First-principles data

wurtzite ZnO (P63mc), C on O's site, charge 0, spin 1, about C1 symmetry, nucleus: Zn with 3 O at 1.95 to 1.99 Å and 1 C at 2.04 Å, 2.04 Å from the atom with the most spin by r2SCAN on HSE06 geometries (remark: the isotropic part lacks core polarization) => isotropic ⁶⁷Zn hyperfine coupling a 25.8 MHz, axial ⁶⁷Zn hyperfine coupling b (A∥ = a + 2b) 6.08 MHz